RuAl (Pm-3m), Sc on Ru's site at the top of the slip by [001] on (110); DFT (r2SCAN) (remark: this method probably overstates the magnetism); magnetic moment of the scandium atom on the lattice site closest to the fault: 0.01 μ_B; magnetic moment of Sc far from the fault: 0.01 μ_B